Simulation summary

According to r2SCAN meta-GGA, an O atom (bonded to 2 In and 2 Zn; 2.80 Å from the defect) at an O vacancy holding two H (charge 0; as two H on metals; the missing O was bonded to 2 In, 1 Ga and 1 Zn; nearest metals In at 2.0 Å, Ga at 2.3 Å, In at 2.5 Å, Zn at 2.5 Å and Zn at 3.4 Å) in low-density a-InGaZnO4 (ρ = 4.75 g/cm³) (remark: such values missed their lab check; a learned potential made the glass; the sign means little, as η is near 1) has a C_Q (e²qQ/h) of ¹⁷O of -1.99 MHz and an EFG asymmetry parameter η of 0.96.